First-principles data

Pd2Si (#157), point defect Mn_Pd (11-fold site), 1 in 18
functional: GGA-PBEsol
electronic DOS in a window of about ±0.4 eV centered on the Fermi energy: 0.235 states/eV per atom
spin polarisation in the vicinity of the Fermi level: -24.85 %
total spin magnetic moment of the cell: 3.655 μB
largest single-site spin moment (m_max): 3.546 μB

LiRuPb2O6 (#14), point defect Cl_O (site 3 of 3), 1 in 24
functional: r²SCAN
electronic DOS in a window of about ±0.4 eV centered on the Fermi energy: 0.211 states/eV per atom
spin polarisation in the vicinity of the Fermi level: 21.67 %
total spin magnetic moment of the cell: 5.569 μB
largest single-site spin moment (m_max): 1.224 μB

Ta3W2Mo (Pm)
functional: r²SCAN+D3(BJ)
electronic DOS in a window of about ±0.4 eV centered on the Fermi energy: 0.716 states/eV per atom

Sc4RhNi2Zn (#166)
functional: HSE06
electronic DOS in a window of about ±0.4 eV centered on the Fermi energy: 0.470 states/eV per atom

MnCo3Al4 (#123)
functional: r²SCAN
remark: doubtful
electronic DOS in a window of about ±0.4 eV centered on the Fermi energy: 0.352 states/eV per atom
spin polarisation in the vicinity of the Fermi level: -15.54 %
largest single-site spin moment (m_max): 2.809 μB

TaNbC2 (#166), point defect N_C (next to 6 Ta), 25% N
functional: TPSS
electronic DOS in a window of about ±0.4 eV centered on the Fermi energy: 0.332 states/eV per atom

HfZrNb2Sn2 (#42)
functional: GGA-PBEsol
electronic DOS in a window of about ±0.4 eV centered on the Fermi energy: 0.588 states/eV per atom
GH: 40.25 GPa
E_VRH: 109.9 GPa
Poisson's ratio (Voigt–Reuss–Hill average): 0.366
longitudinal sound speed in the polycrystalline material: 4.507 km s⁻¹
S-wave velocity of the polycrystalline material: 2.074 km s⁻¹

Ru5Rh7 (#10)
functional: r²SCAN+rVV10
electronic DOS in a window of about ±0.4 eV centered on the Fermi energy: 1.000 states/eV per atom

Sc4O (#221), point defect W_Sc (12-fold site), 1 in 32
functional: GGA-PBEsol
electronic DOS in a window of about ±0.4 eV centered on the Fermi energy: 1.291 states/eV per atom

Ba4Sb3 (#220), neutral point defect Sb_i, 28-atom cell
functional: optB88-vdW
electronic DOS in a window of about ±0.4 eV centered on the Fermi energy: 0.555 states/eV per atom

CaAu10Ag2 (#2), point defect Li_Ag, 1 in 4
functional: HSE06
remark: doubtful
electronic DOS in a window of about ±0.4 eV centered on the Fermi energy: 0.220 states/eV per atom

MnIn2S2Se2 (Cm), Cu substituting for Mn, 1 in 4
functional: vdW-DF2
electronic DOS in a window of about ±0.4 eV centered on the Fermi energy: 0.226 states/eV per atom
spin polarisation in the vicinity of the Fermi level: 33.40 %
total spin magnetic moment of the cell: 4.124 μB
largest single-site spin moment (m_max): 3.770 μB

Mg3La2Zn3 (#160)
functional: WC
electronic DOS in a window of about ±0.4 eV centered on the Fermi energy: 0.466 states/eV per atom

MoCrC2 (P-3m1), Mn substituting for Cr (site 1 of 2), 1 in 8
functional: r²SCAN
electronic DOS in a window of about ±0.4 eV centered on the Fermi energy: 0.466 states/eV per atom

SrIrRhO6 (#149), neutral point defect Sr_i, 27-atom cell
functional: HSE06
electronic DOS in a window of about ±0.4 eV centered on the Fermi energy: 0.039 states/eV per atom
spin polarisation in the vicinity of the Fermi level: -7.88 %
total spin magnetic moment of the cell: 4 μB
largest single-site spin moment (m_max): 1.238 μB

TaNi5 (#10)
functional: r²SCAN
electronic DOS in a window of about ±0.4 eV centered on the Fermi energy: 0.875 states/eV per atom
GH: 98.77 GPa
E_VRH: 259.7 GPa
Poisson's ratio (Voigt–Reuss–Hill average): 0.315
longitudinal sound speed in the polycrystalline material: 5.654 km s⁻¹
S-wave velocity of the polycrystalline material: 2.940 km s⁻¹